Calculated properties

Within DFT-LDA, SnPb2S2Se (P3m1) (remark: without LO-TO splitting) is found to have a highest phonon wavenumber at q = 0 (without LO–TO splitting) of 233 1/cm.

Within HSE06 hybrid DFT, C49 titanium disilicide (Cmcm) (remark: without LO-TO splitting) is found to have a highest phonon wavenumber at q = 0 (without LO–TO splitting) of 476 1/cm.

SnPb2CaTe4 (P2/m) (uniaxially strained by +2.4% along [001], zero transverse strain) was studied in r2SCAN meta-GGA (remark: without LO-TO splitting), where its highest phonon wavenumber at q = 0 (without LO–TO splitting) equals 164 1/cm.

Within r2SCAN meta-GGA, GaIn2P3 (P3m1) (-1.5% isotropic strain within the (0001) plane) (remark: without LO-TO splitting) is found to have a highest phonon wavenumber at q = 0 (without LO–TO splitting) of 369 1/cm.

Al2ZrO5 (Cmcm) was studied in r²SCAN+D3(BJ) (remark: without LO-TO splitting), where its highest phonon wavenumber at q = 0 (without LO–TO splitting) equals 865 1/cm.

In2Sb2S3Se3 (R3m) (+2% isotropic strain within the (0001) plane) was studied in rVV10 (remark: without LO-TO splitting), where its highest phonon wavenumber at q = 0 (without LO–TO splitting) equals 242 1/cm.

L12 MgAg3 (Pm-3m) was studied in vdW-DF3-opt1 (remark: without LO-TO splitting), where its highest phonon wavenumber at q = 0 (without LO–TO splitting) equals 219 1/cm.

TiGeO4 (Cmmm) was studied in r2SCAN meta-GGA (remark: without LO-TO splitting), where its highest phonon wavenumber at q = 0 (without LO–TO splitting) equals 826 1/cm.